layered hexagonal AlN co-doped with 25 cat% Zn and 8.33 cat% W, held flat (zero pressure, one Al32Zn12W4N48 SQS) was studied in GGA-PBEsol (remark: not checked against measurements; an electronic state is unsure), where its lattice constant a equals 3.352 Å and its lattice constant c equals 4.302 Å.

A C atom (in C11H24N3Zr, which has no bond to the surface; bonded to 3 H and N; C-N 1.44 Å) of reacted ZrCp(NMe2)3 (turned into C11H24N3Zr (with H from the slab, with no bond to the surface)) on 1 ML H(fcc)/Ru(0001) (adsorbate coverage of 0.99 per nm²) was studied in PBEsol ΔSCF on r2SCAN+rVV10 geometries (remark: not checked against measurements; other products may be lower; the hole is probably overscreened in this small cell; a charge-transfer final state, so the main line may lie higher), where its core-level C 1s binding-energy shift (relative to C bonded to 3 H and N in gaseous ZrCp(NMe2)3, after adding the adsorbate-free surface's work function) equals 0.52 eV.

A Zn atom (bonded to 5 O; to 4 O without the defect; 3.94 Å from the defect) at interstitial H (charge -1; as a hydroxyl; nearest metals In at 2.6 Å, In at 2.6 Å, Ga at 2.7 Å, Ga at 2.8 Å and In at 2.8 Å) in underdense amorphous InGaZnO4 of density 5.24 g/cm³ was studied in HSE06 on r2SCAN geometries (remark: such values missed their lab check; a learned potential made the glass; metals trap two of the electrons, and in HSE06 such forms are almost never as stable as charge +1), where its quadrupole coupling C_Q of ⁶⁷Zn equals 31.8 MHz.

Within DD-RSH-CAM, the Ta_Ga defect in ordered Ga0.125Al0.875N in Cm (chemically ordered alloy) is found to have a zero phonon line (hole capture at charge +1) of 3.82 eV, a relaxation energy (hole capture at charge +1) of 0.82 eV, a mean phonon energy (hole capture at charge +1) of 88 meV, a lower bound on the Huang Rhys factor (hole capture at charge +1) of 9.3, a classical barrier to nonradiative capture (hole capture at charge +1) of 2.76 eV and an emission peak if radiative (hole capture at charge +1) of 3.00 eV.

Within scalar-relativistic r2SCAN, an isolated neutral B–Ar atom pair (lowest electronic state found, unrestricted calculation) is found to have an expectation value of S² (2.2 Å apart) of 0.76, an expectation value of S² (2.4 Å apart) of 0.76, an expectation value of S² (2.6 Å apart) of 0.76, an expectation value of S² (2.8 Å apart) of 0.76 and an expectation value of S² (3 Å apart) of 0.76.

Within transition-state theory on rev-vdW-DF2//r2SCAN+rVV10, the reaction [CH3O3S]* + MoO2Cl2 → Cl* + [CH3O3S]MoO2Cl at a full inhibitor layer of methanesulfonic acid (bound by MeSO3H + OH* → CH3SO3* + H2O; 3.4 per nm²), less one molecule per cell, on amorphous SiO2 with 4.1 OH per nm² (1.45 nm² cell, gas at 10 Pa) (remark: not checked against measurements; one patch of a glass that a learned potential made; the slab has a lower form; with estimated vibrations) is found to have a log10 of the net rate per site in s⁻¹, ignoring competing reactions (250 °C) of -10.3, a log10 of the net rate per site in s⁻¹, ignoring competing reactions (400 °C) of -8.2 and a log10 of the net rate per site in s⁻¹, ignoring competing reactions (550 °C) of -6.9.

Mo(NtBu)2(NMe2)2 adsorbed on bare W(110) (coverage 0.67 per nm², intact) was studied in r2SCAN+rVV10 (remark: partly dissociated, with a bond stretched by over 18%; at best metastable, as a reacted form is lower in r2SCAN+rVV10), where its deformation energy of the surface equals 0.67 eV, its deformation energy of the adsorbate equals 7.09 eV, its interaction energy of the deformed adsorbate and surface equals -12.86 eV and its nonlocal dispersion term of the adsorption energy equals -1.83 eV.

Within r²SCAN, an O atom (bonded to 2 In and 1 Ga; 1.82 Å from the defect) at interstitial H (charge +1; as a hydroxyl; nearest metals In at 2.4 Å, In at 2.6 Å, Ga at 2.7 Å, In at 3.1 Å and In at 3.3 Å) in amorphous oxide with a metal composition of In:Ga:Zn = 2:2:1 (remark: not checked against measurements; a learned potential made the glass; includes a lasting rearrangement of the glass; without the cell's charged background, about 0.2 eV higher per unit of positive charge; with the core hole its sign may differ) is found to have an initial-state O 1s binding-energy shift (relative to its element's mean in the defect-free film) of 0.13 eV and an initial-state O 1s binding-energy shift (relative to the same atom without the defect) of 0.07 eV.

Within r2SCAN ΔSCF on r2SCAN+rVV10 geometries, a C atom (in CH3; bonded to 3 H, and to 2 Ru and Al of the surface) of reacted ZnMe2 (split into CH3Zn (on Ru) and CH3 (on Al and Ru)) on clean (110) surface of RuAl (adsorbate coverage of 1.00 per nm²) (remark: not checked against measurements; other products may be lower) is found to have a core-level C 1s binding-energy shift (relative to C bonded to 3 H and Zn in gaseous ZnMe2, after adding the adsorbate-free surface's work function) of -0.77 eV, an initial-state part of the C 1s shift (relative to C bonded to 3 H and Zn in gaseous ZnMe2, after adding the adsorbate-free surface's work function) of 2.46 eV and a final-state (screening) part of the C 1s shift (relative to C bonded to 3 H and Zn in gaseous ZnMe2, after adding the adsorbate-free surface's work function) of -3.23 eV.

trifluoroacetylacetone (enol) adsorbed on hydroxylated monoclinic HfO2(-111), with 2.3 terminal OH and 2.3 bridging OH per nm² (intact molecule, surface coverage 0.76 nm^-2) was studied in rev-vdW-DF2//r2SCAN+rVV10 (remark: not checked against measurements; at best metastable, as a reacted form is lower in r2SCAN+rVV10), where its adsorption energy (negative if bound) equals -1.05 eV.

Within LAK on r2SCAN geometries, an O atom (bonded to 4 Zn; 3.79 Å from the defect) at interstitial H (charge -1; as a hydroxyl; nearest metals In at 2.3 Å, In at 2.7 Å, Zn at 2.8 Å, In at 2.8 Å and Zn at 3.0 Å) in amorphous In-Zn oxide (In:Zn = 1:1) (remark: such values missed their lab check; a learned potential made the glass; it may ionize in a larger cell; metals trap two of the electrons, and in HSE06 such forms are almost never as stable as charge +1; includes a lasting rearrangement of the glass) is found to have a quadrupole coupling C_Q of ¹⁷O of 1.79 MHz.

Within r²SCAN, an In atom (bonded to 6 O; to 5 O without the defect; 2.51 Å from the defect) at interstitial H (charge +1; as a hydroxyl; nearest metals Ga at 2.4 Å, Zn at 2.5 Å, In at 2.5 Å, Zn at 2.7 Å and In at 2.7 Å) in amorphous oxide with a metal composition of In:Ga:Zn = 4:2:3 (remark: such values missed their lab check, which had only other elements; a learned potential made the glass) is found to have a quadrupole coupling C_Q of ¹¹⁵In of -288 MHz and a field-gradient asymmetry η of 0.68.

the aqueous cleavage of the Si-N bond of Si(NH2)2(OH)-NHSiH3 (a cluster model of silicon nitride) by water (helped by H2PO4⁻) (3 further explicit waters, etchant at 1 mol/L, associative path) was studied in ωB97M-V/C-PCM//B3LYP-D4 (remark: this method missed its lab check), where its Gibbs energy of the third intermediate relative to the separated reactants (adduct, 25 °C) equals 7.6 kJ/mol, its Gibbs energy of the fourth intermediate relative to the separated reactants (adduct, 25 °C) equals -27.7 kJ/mol, its Gibbs energy of the fifth transition state relative to the separated reactants (Si-O breaks, 25 °C) equals 22.5 kJ/mol, its Gibbs energy of the fifth intermediate relative to the separated reactants (adduct, 25 °C) equals -13.1 kJ/mol, its Gibbs energy of the sixth transition state relative to the separated reactants (H transfer, 25 °C) equals 7.9 kJ/mol and its Gibbs energy of the sixth intermediate relative to the separated reactants (adduct, 25 °C) equals -6.4 kJ/mol.

Within harmonic transition-state theory on rev-vdW-DF2, Me-amd* + H2O2* → HMe-amd* + OOH* on the Rh(111) surface (HMe-amd: N,N'-dimethylacetamidine, Me-amd: N,N'-dimethylacetamidinate) (remark: this method missed its lab check on barriers; further bonds break past the saddle) is found to have a log10 of the forward rate constant in s⁻¹ (200 °C, per site at unit coverages) of 12.7, a log10 of the forward rate constant in s⁻¹ (300 °C, per site at unit coverages) of 12.5 and a log10 of the forward rate constant in s⁻¹ (400 °C, per site at unit coverages) of 12.4.

Within HSE06 on r2SCAN geometries, an O atom (neighbours Zn at 1.91 Å (which has 4 O), Zn at 1.95 Å (4 O), Zn at 1.96 Å (5 O), Zn at 2.02 Å (4 O); H at 2.14 Å; 2.14 Å from the defect) at interstitial H (charge 0; as H on metal; nearest metals Zn at 1.7 Å, Zn at 2.0 Å, Zn at 2.2 Å, Zn at 2.7 Å and Zn at 2.8 Å) in amorphous InZnO_x (In/Zn = 1/3) (remark: a learned potential made the glass; the structure isn't a minimum in HSE06; this form is never the stable one in HSE06) is found to have a net s spin on the atom (in its PAW sphere) of 0.006 electrons and a net p spin on the atom (in its PAW sphere) of 0.073 electrons.

Within r²SCAN, Pd3In in Pm-3m (remark: not checked against measurements) is found to have a squared Drude plasma energy of 29.5 eV².

Antisite disorder in RhAl in Pm-3m (long-range order parameter 0.91, where 1 is ordered and 0 random) was studied in r2SCAN on PBEsol geometries, where its rough share of the projected density of states at the Fermi level (on Rh) equals 97 % and its rough share of the projected density of states at the Fermi level (on Al) equals 3 %.

gaseous YF⁻ (doublet, anion of: yttrium monofluoride) was studied in ωB97X-D3(BJ) (remark: more diffuse functions might bind the anion more), where its zero-point energy equals 0.030 eV and its harmonic wavenumber equals 486 cm-1.

Within DD-r2SCAN, a B_C-Va_C pair in β-SiC (global-minimum configuration found for each charge state) (remark: not checked against measurements) is found to have a lowest principal value of the elastic dipole (positive if it expands the crystal) (charge -1, Fermi level at the valence band top) of -5.8 eV, a middle principal value of the elastic dipole (positive if it expands the crystal) (charge -1, Fermi level at the valence band top) of -3.3 eV and a highest principal value of the elastic dipole (positive if it expands the crystal) (charge -1, Fermi level at the valence band top) of 21.6 eV.

Within r²SCAN, a Zn atom (bonded to 4 O; 3.29 Å from the defect) at an O vacancy holding one H (charge +1; as H on metal; the missing O was bonded to 1 In, 1 Ga and 1 Zn; nearest metals Zn at 1.8 Å, Ga at 2.0 Å, In at 2.7 Å, Zn at 3.3 Å and Zn at 3.4 Å) in amorphous oxide with a metal composition of In:Ga:Zn = 5:1:6 (remark: not checked against measurements; a learned potential made the glass; without the cell's charged background, about 0.2 eV higher per unit of positive charge; with the core hole its sign may differ) is found to have an initial-state Zn 1s binding-energy shift (relative to its element's mean in the defect-free film) of 0.47 eV and an initial-state Zn 1s binding-energy shift (relative to the same atom without the defect) of 0.04 eV.

Ti(OiPr)4 adsorbed on bare Cu(111) (intact molecule, surface coverage 0.67 nm^-2) was studied in r2SCAN+rVV10 (remark: this method missed its lab check), where its adsorption energy (negative if bound) equals -1.86 eV.

The etch step (*Si)3SiBr + HF(g) → (*Si)3SiF + HBr(g) (HF replacing Br) on Br-covered Si(111) with one adatom bound to each topmost Si (in-plane cell area of 1.15 nm²) was studied in transition-state theory on HSE06-D3(BJ)//r2SCAN+rVV10 (remark: r2SCAN+rVV10 missed its lab check on barriers; a higher saddle may lie on the way), where its log10 of the rate of crossing the barrier in s⁻¹ (from the gas at 1 Torr, per free site, 25 °C) equals -25.3, its log10 of the rate of crossing the barrier in s⁻¹ (from the gas at 1 Torr, per free site, 250 °C) equals -13.3, its log10 of the rate of crossing the barrier in s⁻¹ (from the gas at 1 Torr, per free site, 600 °C) equals -6.9, its log10 of the rate constant of crossing the barrier in s⁻¹ (from the adsorbed state, 25 °C) equals -19.2 and its log10 of the rate constant of crossing the barrier in s⁻¹ (from the adsorbed state, 250 °C) equals -6.4.

A C_Si-Hf_Si pair in beta-Si3N4 (charge 0, C1 but nearly Cs symmetry, local vibrational mode: the 2nd highest of 2) was studied in HSE06 at r2SCAN's lattice (remark: may lie within the host's longitudinal optical band), where its harmonic wavenumber equals 1220 cm-1.

Within HSE06 on r2SCAN geometries, an In atom (neighbours O at 2.06, 2.11, 2.12, 2.14 and 2.18 Å; nearest metal Zn at 3.00 Å; 4.64 Å from the defect) at an O vacancy (charge +1; the missing O was bonded to 3 In and 1 Zn; nearest metals In at 2.0 Å, Zn at 2.1 Å, In at 2.2 Å, In at 2.6 Å and Zn at 3.6 Å) in amorphous oxide with a metal composition of In:Ga:Zn = 2:1:2 (remark: a learned potential made the glass; this form is never the stable one in HSE06) is found to have a net s spin on the atom (in its PAW sphere) of 0.003 electrons, a net p spin on the atom (in its PAW sphere) of 0.003 electrons and a net d spin on the atom (in its PAW sphere) of 0.001 electrons.

Within rev-vdW-DF2//r2SCAN+rVV10, the reaction H* + H* → H2(g) (recombinative desorption) at neighbouring atoms of two dimers in one row (Ge-H and Ge-H) on H-terminated Ge(001)-(2×1) under +1.5% in-plane strain (surface supercell of 2.64 nm²) (remark: r2SCAN+rVV10 missed its lab check on barriers) is found to have an activation barrier of 1.38 eV and a reverse barrier (from the adsorbed products) of 0.08 eV.

an orthorhombic (Pca2_1) HfO2(001) ferroelectric capacitor with O-terminated IrO2(100) electrodes at zero bias (8 cation planes thick, rutile IrO2 strained to fit the film, abrupt single-domain model, polarization counted from cubic fluorite) was studied in r2SCAN+rVV10 (remark: not checked against measurements), where its lower principal strain of the electrode to fit the film (positive if tensile) equals -5.1 % and its higher principal strain of the electrode to fit the film (positive if tensile) equals -3.4 %.

Within HSE, the Al_i defect in polar orthorhombic ZrO2 (remark: a lower state may be missing; this method missed its lab check) is found to have a highest stable charge of 3 e and a lowest stable charge of -1 e.

Within GGA-PBEsol, HfO2 in the polar orthorhombic phase (space group Pca2_1, No. 29) with uncompensated V_O on 1.56% of O sites (monodomain (001) film under -2% biaxial epitaxial strain, Hf32O63 cell, long axis along 1, polarization (relative to fluorite) along 3) (remark: not checked against measurements) is found to have a piezoelectric constant e33 of -0.90 C/m², a piezoelectric constant e31 of -0.86 C/m², a piezoelectric constant e32 of -1.42 C/m², a piezoelectric constant e15 of -0.03 C/m² and a piezoelectric constant e24 of 0.82 C/m².

Within RPBE, W on the Co site at the Σ11 (113)[1-10] symmetric tilt grain boundary of fluorite-structured CoSi2 (areal solute density 1.07 atoms/nm²) (remark: not checked against measurements) is found to have a segregation energy from the same sort of site in bulk CoSi2 (negative if bound) (most stable site) of -1.65 eV.

a superlattice built from repeated rutile TiO2/GeO2 (001) bilayers (alternating 3 and 3 cation planes, zero stress, space group Amm2, ideal rutile axes with a ≤ b) was studied in r2SCAN+rVV10 (remark: not checked against measurements), where its lattice constant a equals 4.488 Å, its lattice constant b equals 4.488 Å, its lattice constant c equals 2.930 Å, its volume per formula unit equals 29.51 Å³ and its largest deviation of a cell angle from 90° equals 0.3 degrees.

tetragonal ZrO2 (P42/nmc) whose cation sites are 6.25% Y and 3.12% Ti and whose O sites are 1.56% vacant for charge compensation (zero pressure, one Zr29Y2TiO63 SQS) was studied in HSE06 on r2SCAN+rVV10 geometries (remark: not checked against measurements), where its calculated band gap (counting any defect levels) equals 5.3 eV.

TS2 of the aqueous Si(OH)3-OSi(OH)3 + H2O reaction (Si–O cleavage, cluster model of SiO2) (4 further explicit waters, in pure water, associative path; at this point: Si-O breaks and H transfer) was studied in ωB97M-V/SMD//B3LYP-D4, where its Si-O Wiberg bond order (bond to the leaving group) equals 0.37, its intrinsic atomic orbital charge on the central Si equals 1.88 e and its intrinsic atomic orbital charge on the leaving O equals -0.92 e.